First-principles data

## otherwise H-passivated Ge(001)-2×1 surface, reaction P(SiH3)3(g) → P(SiH3)2* + SiH3* (dissociative adsorption) at the two atoms of one dimer (bare Ge and bare Ge), in-plane supercell area 2.56 nm²
r2SCAN+rVV10 results
transition-state interatomic distance of the P–Ge bond made in the reaction: 2.34 Å
transition-state interatomic distance of the Si–Ge bond made in the reaction: 2.76 Å
transition-state interatomic distance of the P–Si bond broken in the reaction: 2.47 Å
lower bound on the imaginary frequency of the transition state: 179 1/cm